Computed values

PBEsol run on trigonal CaEu2Al6Ge6 [P-31m, trigonal] finished: density of states within about 0.4 eV of the Fermi level = 1.062 states/eV per atom, spin polarisation near the Fermi level = 87.11 %, largest spin moment on one atom = 6.511 μB
PBEsol run on SnSi7C3Ge5 [R3m], +1.5% shear strain between [1-100] and [11-20] finished: density of states within about 0.4 eV of the Fermi level = 0.136 states/eV per atom, energy relative to the unstrained cell = 0.491 meV/atom, shear stress = 0.649 GPa
r2SCAN run on monoclinic NbPtAg3Pd [Pm, monoclinic], Pm ordered phase finished: density of states within about 0.4 eV of the Fermi level = 0.620 states/eV per atom
r2SCAN run on tetragonal Ru2Cu7Al3 [I-4m2, tetragonal], (001) in-plane biaxial strain of +2% finished: density of states within about 0.4 eV of the Fermi level = 0.390 states/eV per atom, spin polarisation near the Fermi level = -9.03 %, largest spin moment on one atom = 0.715 μB, energy relative to the unstrained cell = 2.001 meV/atom, mean in-plane stress, positive in tension = 1.273 GPa
WC run on trigonal ordered In2.5Al0.5N2As [P3m1, trigonal] finished: density of states within about 0.4 eV of the Fermi level = 0.152 states/eV per atom
HSE06 run on triclinic Fe8Pt6CoPd [P-1, triclinic], pressure: 15 GPa finished: density of states within about 0.4 eV of the Fermi level = 0.210 states/eV per atom, spin polarisation near the Fermi level = -22.82 %, largest spin moment on one atom = 3.527 μB
r2SCAN-L run on orthorhombic Y4GeBiSe2 [Imma, orthorhombic] finished: density of states within about 0.4 eV of the Fermi level = 0.287 states/eV per atom
HSE06 run on tetragonal Hf9Ni11 [I4/m, tetragonal] finished: density of states within about 0.4 eV of the Fermi level = 0.433 states/eV per atom